First-principles data

Calculations on Li2IBr (I-42d) with r2SCAN+D3(BJ)-ATM yield a mean electronic relative permittivity of 2.909, a long-wavelength refractive index (mean over directions) of 1.706 and a birefringence (extraordinary less ordinary index) of 0.003.

Calculations on Zn2Cd2CaSe5 (R3m, no. 160) with PBEsol (remark: doubtful) yield a mean electronic relative permittivity of 6.995 and a long-wavelength refractive index (mean over directions) of 2.645.